Calculated properties

According to transition-state theory on RPBE//r²SCAN+rVV10, the etch step (*Si)2(*SiH)Si• + COF2(g) → (*Si)2(*SiH)SiF + COF(g) (the dangling bond taking F from COF2) on (2×1) Si(100) with one hydrogen atom chemisorbed on each atom of the surface dimers (periodic slab with a lateral area of 1.18 nm²) (remark: r2SCAN+rVV10 missed its lab check on barriers; semilocal DFT tends to lower or remove radicals' barriers) has a log₁₀ of the barrier-crossing rate (s⁻¹ per free site) from the gas phase at 25 °C and 1 Torr of -16.9, a log₁₀ of the barrier-crossing rate (s⁻¹ per free site) from the gas phase at 250 °C and 1 Torr of -8.4 and a log₁₀ of the barrier-crossing rate (s⁻¹ per free site) from the gas phase at 600 °C and 1 Torr of -3.7.
At the transition-state theory on ωB97M-V//r²SCAN+rVV10 level, the reaction O-H* + AlMe3 → O-AlMe2* + CH4 (first ligand exchange) on α-quartz SiO2(10-10) with 7.6 vicinal silanols per nm² (1.31 nm² cell) (remark: r2SCAN+rVV10 missed its lab check on barriers) shows a log10 r (r in s⁻¹ per free site), from the gas phase at 1 Torr and 200 °C of 4.8, a log10 r (r in s⁻¹ per free site), from the gas phase at 1 Torr and 300 °C of 3.8, a log10 r (r in s⁻¹ per free site), from the gas phase at 1 Torr and 400 °C of 3.1, a log10(k/s⁻¹) from the adsorbed state at 100 °C of 5.5, a log10(k/s⁻¹) from the adsorbed state at 200 °C of 7.0 and a log10(k/s⁻¹) from the adsorbed state at 300 °C of 7.9.
According to transition-state theory on HSE06-D3(BJ)//r²SCAN+rVV10, the etch step (*Ge)(*GeF)GeF2 + H2O(g) → (*Ge)GeF2(OH) + *GeHF (H2O breaking the Ge-Ge chain bond; once the site has reacted with 1 F2) on Ge(110), with one F on each top Ge atom (1.36 nm² cell) (remark: r2SCAN+rVV10 missed its lab check on barriers) has a log₁₀ of the barrier-crossing rate (s⁻¹ per free site) from the gas phase at 25 °C and 1 Torr of -6.2, a log₁₀ of the barrier-crossing rate (s⁻¹ per free site) from the gas phase at 250 °C and 1 Torr of -3.0, a log₁₀ of the barrier-crossing rate (s⁻¹ per free site) from the gas phase at 600 °C and 1 Torr of -1.2, a log10(k/s⁻¹) for barrier crossing from the adsorbed state at 25 °C of -4.6, a log10(k/s⁻¹) for barrier crossing from the adsorbed state at 250 °C of 2.5 and a log10(k/s⁻¹) for barrier crossing from the adsorbed state at 600 °C of 6.3.